{"formula": "K2NiF4-type Ba₂RuO₄", "sg": "I4/mmm", "xc": "r²SCAN", "remark": "the magnetic order is undecided", "net magnetic moment [μB per atom]": 0.29}
{"formula": "In₃CrF₆", "sg": "R3̄", "xc": "r²SCAN", "remark": "the magnetic order is undecided", "net magnetic moment [μB per atom]": 0.30}
{"formula": "Ba₂Bi₂Te₅", "sg": "P3̄m1", "xc": "vdW-DF-cx", "net magnetic moment [μB per atom]": 0.00}
{"formula": "Na₆HgBi₅", "sg": "Cmmm", "xc": "r²SCAN", "net magnetic moment [μB per atom]": 0.00}